DFT-LDA predicts that AsBrSr2 in R-3m has a θ_D^el of 233.7 K. DFT (PBEsol) predicts that the scandium aluminum nitride ScAl4N5 in Imm2 has a θ_D^el of 769.6 K. DFT (PBEsol) gives Cu8Sn3 in C2/m a θ_D^el of 233.5 K. DFT (PBEsol) predicts that the potassium lithium niobium sulfide KLiNb2S6 in R3 has a θ_D^el of 233.7 K.